{"compound": "CsNa2Sb", "space_group": "R-3m", "method": "HSE06", "calculated lowest direct band-gap energy E_dir [eV]": 0.850}